Zr$_2$CuS$_4$ in I4$_1$/amd, V$_{Cu}^{×}$ defect, vs. pure elements, 28 atoms/cell by LDA (remark: doubtful: it includes the strain energy of another functional's geometry) -> defect formation enthalpy ΔH$_f$ 0.02 eV
SrAl$_2$Te$_4$ in I422, V$_{Al}^{×}$ defect, vs. pure elements, 28 atoms/cell by HSE06 (remark: doubtful: it includes the strain energy of another functional's geometry) -> defect formation enthalpy ΔH$_f$ 3.60 eV
In$_4$GaN$_5$ in R3m, F$_{i}^{×}$ defect, vs. pure elements, 30 atoms/cell by r2SCAN+D3(BJ) -> defect formation enthalpy ΔH$_f$ -1.52 eV
V$_3$N$_2$ in R$\bar{3}$c, Vac$_{V}^{×}$ defect, 40-site supercell, μ_V at the V-rich limit by PBEsol -> defect formation enthalpy ΔH$_f$ 2.36 eV